DFT results

Within DFT (LDA), the (10-10) surface of In5Sn (space group R32) (9.9 Å film) (remark: doubtful: it includes the strain energy of another functional's geometry) is found to have a surface energy γ of 0.5 J m-2. Within vdW-DF-cx, Ga2BN2As (space group Imm2) is found to have an average electron effective mass of 0.17 m_0. Within DFT-PBEsol, a neutral H interstitial in Li2SiO3 (space group Cmc21) (36-atom cell, from the pure elements) is found to have a defect formation enthalpy ΔHf of 3.6 eV. A neutral La vacancy (next to 2 Pd and 1 Pt) in La8PtPd5 (space group I-4) (28-atom cell) was studied in r2SCAN+SOC, where its electronic density of states near the Fermi level (within about 0.4 eV) equals 0.875 states/eV per atom. Si substituting for Sn in Cu2ZnSnSe4 (space group I-42m) (1 in 4) was studied in DFT (r2SCAN), where its substitutional energy equals 0.0 eV. Within MACE-MPA-0 (machine-learned potential), Be1 Te2 Zn1 (space group Cm, #8) is found to have an enthalpy of formation of -0.4 eV atom⁻¹. Y4TeSSe4 (space group Cm) was studied in hybrid DFT (HSE06), where its theoretical density equals 4.729 g/cm³, its average nearest-neighbor distance equals 2.813 angstrom, its lattice parameter a equals 7.145 angstrom, its b lattice parameter equals 12.29 angstrom, its c-axis lattice parameter equals 7.094 angstrom and its angle between the a and c axes of the conventional cell equals 110.4 degrees. A neutral Al vacancy in Y3Au2Al (space group P4/mmm) (24-atom cell, from the pure elements) was studied in WC (remark: doubtful: it includes the strain energy of another functional's geometry), where its defect formation enthalpy ΔHf equals 1.7 eV. Within DFT-PBEsol, As7 Ga6 In1 (space group R3, #146) is found to have a computed maximum gap around the Fermi energy of 0.269 eV and a computed HOMO-LUMO energy gap ΔEHL of 0.269 eV. Within DFT-PBEsol, neutral interstitial Be in Ag1 Be1 O4 V1 (space group I4̄, #82) (supercell size: 35 atoms, reference: pure elements) is found to have a defect formation enthalpy ΔHf of -0.1 eV. A Ga substitutional on Ge in Ge1 Pd7 (space group Fm3̄m, #225) (sublattice concentration 1/4) was studied in SCAN+rVV10, where its electronic density of states near the Fermi level (within about 0.4 eV) equals 1.105 states/eV per atom. Within DFT-PBEsol, the (110) facet of Sc7 Y3 (space group C2/m, #12) (9.0 Å thick film) is found to have a work function of 3.1 eV. A Cd substitutional on In in In1 O2 Sc3 (space group Pmmn, #59) (sublattice concentration 1/4) was studied in DFT (r2SCAN), where its electronic density of states near the Fermi level (within about 0.4 eV) equals 0.294 states/eV per atom. Within hybrid DFT (HSE06), the (112̄0) facet of Au5 In2 Sb2 (space group P3̄m1, #164) (4.1 Å thick film) is found to have a work function of 4.7 eV. The (101̄0) facet of B6 Hf1 Sc2 (space group P6/mmm, #191) (18.8 Å thick film) was studied in DFT (r2SCAN), where its work function equals 3.7 eV. Within optPBE-vdW, alpha-titanium aluminium carbide 312 is found to have an electronic density of states near the Fermi level (within about 0.4 eV) of 0.340 states/eV per atom.